Calculated properties

4H-silicon carbide, Ag in an interstitial position (Ag<sub>i</sub>), 4H polytype, charge 0, spin 1/2, about Cs symmetry, nucleus: Si with 3 C at 1.79 to 1.96 Å, 1 Ag at 2.15 Å and 3 Si at 2.44 to 2.55 Å, with the most spin by r2SCAN on HSE06 geometries (remark: this charge is never the stable one; the isotropic part lacks core polarization) -> ²⁹Si Fermi contact term -399 MHz, axial spin-dipolar term b of the ²⁹Si A-tensor (A∥ = a<sub>iso</sub> + 2b) -44.4 MHz
diamond cubic silicon, substitutional Be atom (Be<sub>Si</sub>), charge -1, spin 1/2, about Cs symmetry, nucleus: Si with 4 Si at 2.36 to 2.37 Å, 2.36 Å from the atom with the most spin, mean of 2 alike by HSE (remark: probably depends on the cell's size; the isotropic part lacks core polarization) -> ²⁹Si Fermi contact term -0.04 MHz, axial spin-dipolar term b of the ²⁹Si A-tensor (A∥ = a<sub>iso</sub> + 2b) -3.04 MHz
β-silicon nitride [P6<sub>3</sub>/m], Si-Si pair (Si<sub>N</sub>–Si<sub>N</sub>), charge +1, spin 1/2, on the N site with 3 Si at a mean 1.73 Å and the N site with 3 Si at a mean 1.73 Å, about C3 symmetry, nucleus: Si with 4 Si at 2.20 to 2.43 Å, part of the defect and with the most spin by HSE (remark: this charge is never the stable one; the isotropic part lacks core polarization) -> ²⁹Si Fermi contact term -36.5 MHz, axial spin-dipolar term b of the ²⁹Si A-tensor (A∥ = a<sub>iso</sub> + 2b) -44.6 MHz